crystal & symmetry & system & method & remark & result \\
\hline
H/Ge(100)-(2×1) (two H per dimer, one on each atom) & - & recoil ejection of H from the surface, θ = 50° from the outward normal, φ random over open azimuths, highest atom H bound to the surface by 1 H-Ge bond, E$_{R}$ = 3.892 eV, 1.28 nm² cell, T = 0 K, one trajectory & r²SCAN molecular dynamics & - & maximum restoring force on the H atom 2.29 eV/Å; outward z-displacement of H at max. force 0.33 Å; polar ejection angle θ as the H clears the surface 73 degrees; parallel kinetic energy E$_{∥}$ of H on clearing the surface 0.67 eV; slab KE as H clears the surface 0.01 eV; greatest atomic displacement in the substrate at the instant the recoiling H escapes 0.09 Å \\
isolated slab of 8 cation layers cleaved from bulk Fm-3m fluorite CeO$_{2}$ parallel to (110) & - & under +2% biaxial strain, clean surfaces & r²SCAN+rVV10 & not checked against measurements & average bond distance in metal layer 1 counting inward from the surface (mean of top and bottom) 2.282 Å; average bond distance in metal layer 2 counting inward from the surface (mean of top and bottom) 2.366 Å; average bond distance in metal layer 3 counting inward from the surface (mean of top and bottom) 2.363 Å; average bond distance in metal layer 4 counting inward from the surface (mean of top and bottom) 2.366 Å \\
the aqueous cleavage of the In-N bond of In(OH)2(H2O)-NHIn(OH)2(H2O) (a cluster model of InN) by H2O2 (keeping its O-O bond) & - & 3 further explicit waters, etchant at 1 mol/L, a path on which the metal first binds the new group & r²SCAN-D4/SMD//B3LYP-D4 & this method missed its lab check; the change with temperature is unreliable; the metal has fewer neighbors than in many solids, so may react far more easily than its film; the metal may hold too few waters; ωB97M-V's barriers on metals are below measured ones; forms with a further bridge, which can be much lower, were left out & log10 of the pseudo-first-order Eyring rate constant per bond in s⁻¹ at 80 °C and 1 mol/L etchant 4.6 \\
3C-gallium phosphide & - & substitutional Sb on the Ga site, charge -1, spin 1/2, about C3v symmetry, nucleus: Ga with 4 P at 2.35 to 2.37 Å, 3.29 Å from the atom with the most spin, mean of 3 alike & DD-PBE0 on HSE06 geometries & - & net spin within the atom's Voronoi cell 0.019 electrons \\
non-crystalline In–Ga–Zn oxide with [In]:[Ga]:[Zn] = 2:1:3 & - & O atom (bonded to 1 In, 1 Ga and 2 Zn; 3.15 Å from the defect) at an O vacancy (charge 0; the missing O was bonded to 2 In and 2 Zn; nearest metals In at 1.3 Å, Zn at 2.1 Å, In at 2.4 Å, Zn at 3.1 Å and Zn at 3.1 Å) & LAK on r²SCAN geometries & such values missed their lab check; a learned potential made the glass & ¹⁷O quadrupolar coupling constant C_Q 2.40 MHz \\
Ta2C & P-3m1 & Cr migration by the vacancy mechanism, on Ta's site, paired with a vacancy of Ta & optB86b-vdW on r²SCAN geometries & - & local magnetic moment on Cr in the most stable configuration 1.47 Bohr magnetons \\
non-crystalline In–Ga–Zn oxide with [In]:[Ga]:[Zn] = 2:1:1 & - & In atom (bonded to 6 O; to 5 O without the defect; 3.64 Å from the defect) at an O vacancy with one H 2.6 Å away (charge -1; as H on metal; the missing O was bonded to 1 In, 1 Ga and 2 Zn; the metals nearest to the vacant site are Ga at 1.6 Å, In at 1.7 Å, Zn at 2.2 Å, Zn at 2.3 Å and Zn at 3.6 Å) & HSE06 on r²SCAN geometries & such values missed their lab check, which had only other elements; a learned potential made the glass; metals trap two of the electrons, and in HSE06 such forms are almost never as stable as charge +1 & ¹¹⁵In NQCC (C_Q) 306 MHz \\
vapor-phase ligand metathesis of ZrCl$_{4}$ with SiF$_{4}$ giving ZrCl$_{3}$F and SiClF$_{3}$ & - & - & r²SCAN-D4//ωB97X-D3(BJ) & not checked against measurements; part of the path wasn't followed, so the barrier may be higher & enthalpy of activation at 298 K measured from the separated reactants along the singlet path 61.9 kJ/mol \\